Calculated properties

* Hf$_{12}$O$_{23}$ (P1), (11$\bar{1}$) surface: r2SCAN surface energy 1.11 J/m2
* TiV$_{4}$MnRu$_{2}$ (P4/mmm), (001) surface: r2SCAN surface energy 2.98 J/m2
* iron chromite (FeCr$_{2}$O$_{4}$) (I4$_{1}$/amd), (211) surface: r2SCAN surface energy 1.60 J/m2
* CaLaGe$_{3}$ (Fddd), (011) surface: r2SCAN surface energy 0.57 J/m2
* Sr11P6O2 (P-4m2), (101) surface: r2SCAN (remark: may be polar) surface energy 0.67 J/m2
* Ca$_{6}$Au$_{5}$Sb (Immm), (001) surface: r2SCAN surface energy 0.63 J/m2
* Rb3VSe4 (Pnma), (111) surface: r2SCAN+rVV10 surface energy 0.30 J/m2
* Hf$_{2}$TiC$_{3}$ (P$\bar{3}$m1), (01$\bar{1}$2) surface: r2SCAN surface energy 1.80 J/m2
* RhSbSe (P2$_{1}$3), (110) surface: r2SCAN+rVV10 surface energy 1.52 J/m2
* Rb$_{15}$Sc$_{7}$Ir$_{8}$O$_{30}$ (C2/m), (10$\bar{1}$) surface: r2SCAN (remark: perhaps lowered by a distortion) surface energy 0.83 J/m2
* TlAg$_{12}$Ga$_{5}$B$_{6}$O$_{24}$ (C2), (301) surface: r2SCAN surface energy 0.56 J/m2
* Sc$_{2}$B$_{3}$C (P6/mmm), (21$\bar{3}$1) surface: PBEsol surface energy 2.84 J/m2
* Y3Ge8 (Immm), (114) surface: r2SCAN surface energy 0.76 J/m2
* ThCu$_{2}$Si$_{2}$ (I4/mmm), (103) surface: r2SCAN surface energy 1.29 J/m2
* germania (GeO$_{2}$) (I4$_{1}$/amd), (213) surface: r2SCAN surface energy 1.14 J/m2
* K$_{3}$Na$_{3}$LiAl$_{3}$Ge$_{2}$O$_{12}$ (P1), (01$\bar{1}$) surface: r2SCAN surface energy 0.88 J/m2